Computed values

According to DFT (HSE06), CdNi$_{2}$O$_{3}$ (space group P$\bar{3}$m1) (start: HSE06) has a HSE06 starting-point band gap for G0W0 of 2.48 eV. According to DFT (HSE06), 1T-Li$_{2}$MnO$_{2}$ has a HSE06 starting-point band gap for G0W0 of 4.36 eV. At the DFT (HSE06) level, CoFe$_{2}$SiO$_{6}$ (space group R3) (start: HSE06) shows a HSE06 starting-point band gap for G0W0 of 2.46 eV. At the DFT (HSE06) level, FeAuF$_{6}$ (space group R$\bar{3}$) (start: HSE06) shows a HSE06 starting-point band gap for G0W0 of 2.68 eV.